Calculated properties

Compound & Space group & Theory & States at the Fermi level per eV per atom of its element (Ca 3d) & States at the Fermi level per eV per atom of its element (In 5s) & States at the Fermi level per eV per atom of its element (In 5p) \\
\hline
hexagonal CaIn2 & P63/mmc, #194 & r²SCAN & 0.13 & 0.020 & 0.078 \\